DFT results

- Ca2CdHgGe2 (P-4m2): DFT (LDA) (remark: doubtful: it includes the strain energy of another functional's geometry) energy of mixing from CaHgGe and CaCdGe in the P4/nmm structure -6.013 meV/atom